DFT results

Calculations on a free-standing 2D crystal of ordered Sb<sub>2</sub>Se<sub>2.5</sub>S<sub>0.5</sub> with DFT (PBEsol) yield an electron band mass of 0.14 mₑ.
With SevenNet-0 (machine-learned potential), we obtain for LuScNiGa (I4/mmm) a shear modulus (VRH average) of 19.30 GPa, a Hill-averaged Young's modulus of 53.47 GPa, a highest zone-center phonon frequency of the computed cell of 180.3 cm-1, an enthalpy of mixing ΔH<sub>mix</sub> from the P4/mmm end members Sc<sub>2</sub>NiGa and Lu<sub>2</sub>NiGa of 4.393 meV per atom, a Poisson's ratio (Voigt–Reuss–Hill average) of 0.385 and a polycrystalline P-wave velocity of 3.629 km s⁻¹.